Si2N2O on Si(001), Si dangling bond (backed by three Si, a centre of the Pb family) with added Cl near the interface, 0.9 Å into the Si from interface 1; r2SCAN (remark: one site in one model; shallow levels aren't counted; a lower structure may be missing); stable charge across the gap of Si 0.00 e
interstitial Si near the interface of SiO2 on Si(001) (model 3), 2.3 Å into the amorphous SiO2 from interface 1, bonded to 2 O + 2 Si at charge +2, bonded to 3 Si at charge -2; HISS (remark: one site in one model; shallow levels aren't counted; includes a wider rearrangement of the stack; the defect moves or rebonds away from this site); stable charge across the gap of Si 0.00 e
F-treated OSi2≡Si dangling bond near the interface of the Hf0.5Zr0.5O2/SiO2 bilayer on Si(001), 0.5 Å into the Si from interface 4, the lower (001) face of Si against SiO2; HISS (remark: one site in one model; shallow levels aren't counted; a lower structure may be missing); stable charge across the gap of Si 0.00 e
N dangling bond (backed by two Si) near the interface of Si3N4 on Si(001), 3.3 Å into the amorphous Si3N4 from interface 2; HISS (remark: one site in one model; shallow levels aren't counted); stable charge across the gap of Si -1 e